First-principles data

Crystal  Space group  Case  Method  Result
Li2MgTiO4  Pmn21  -  r²SCAN  net magnetic moment μ 0.00 μ_B/atom
ordered HgSe0.5S0.5  P3m1  -  r²SCAN  ρ 7.63 g/cm3; energy relative to competing phases 20 meV atom⁻¹; electronic density of states at the Fermi level N(EF) 0.01 per eV per atom
AgNi2PdO4  C2/m  -  r²SCAN  ρ 7.49 g/cm3; energy relative to competing phases 15 meV atom⁻¹; cohesive energy 4.29 eV/atom; electronic density of states at the Fermi level N(EF) 0.31 per eV per atom
Lu2Cu6ScIn3O12  P-31m  -  r2SCAN+U  cell volume per atom 13.8 Å³/atom
CuMn3N4  I4/mmm  (100) surface  r²SCAN  WF 4.08 eV
Zr3Mo3Sb4Te10  R3m  -  r2SCAN+rVV10  formation enthalpy -0.47 eV/atom
Zr7N6  R-3  -  r²SCAN  cell volume per atom 13.0 Å³/atom
Pt2SnBi  P-6m2  -  r²SCAN  smallest principal value of the phonon-limited resistivity tensor at 300 K 10.73 μΩ-cm; electrical resistivity anisotropy ratio (max/min) 2.12; phonon-limited resistivity at 77 K from the Ziman formula (r2SCAN) 2.85 μΩ-cm; phonon-limited (1/ρ)(dρ/dT) at T = 300 K from r2SCAN 0.342 % per K; r2SCAN Drude scattering time τ at 300 K 9.4 fs; r2SCAN plasma frequency 6.32 eV